First-principles data

According to PBEsol, a Hf_{Te} center in α-TeO2 in P41212 (1 in 8) has a theoretical widest gap near the Fermi level of 2.667 eV and a theoretical gap between filled and empty levels of 2.667 eV. Experiment gives undoped TeO2 (P41212) an optical gap of 3.5 eV. At the HSE06 level, Th2S3-type Ti2O3 in Pnma shows a theoretical widest gap near the Fermi level of 0.859 eV and a theoretical gap between filled and empty levels of 0.859 eV. Experimentally, Ti2O3 (corundum, R-3c) has a band gap of 0.2 eV (approximate, semiconducting phase below 390 K). At the B1WC level, a neutral V_{Br} center (12-fold site) in Ruddlesden–Popper antiperovskite Li7O2Br3 (24-atom cell) (remark: doubtful: a hybrid seldom loses a moment, so this one has probably kept a false state from its start) shows a theoretical widest gap near the Fermi level of 3.405 eV, a theoretical gap between filled and empty levels of 0.000 eV, a net spin moment of the cell of 0.000 μB and a largest spin moment on one atom of 0.000 μB. According to optB86b-vdW, Mg2SiO4 in P-3m1 has a theoretical widest gap near the Fermi level of 4.921 eV and a theoretical gap between filled and empty levels of 4.921 eV. Experimentally, Mg2SiO4 (forsterite, Pnma) has a band gap of 8.7 eV (300 K, normal-incidence specular reflectance). At the HSE06 level, a Cl_{S} center (site 1 of 2) in Zn4S2SeTe in Pm (under -2.4% of biaxial strain in the (001) plane ({10-10} on the underlying hexagonal axes), 1 in 8) shows a theoretical widest gap near the Fermi level of 1.345 eV and a theoretical gap between filled and empty levels of 0.000 eV. At the LAK level, CaV2O6 in C2/m shows a theoretical widest gap near the Fermi level of 3.281 eV and a theoretical gap between filled and empty levels of 3.281 eV. According to HSE06, YInAlN3 in P21 has a theoretical widest gap near the Fermi level of 3.191 eV and a theoretical gap between filled and empty levels of 3.191 eV. At the HSE12s level, a nanosheet of CdBr2 shows a theoretical widest gap near the Fermi level of 4.685 eV and a theoretical gap between filled and empty levels of 4.685 eV.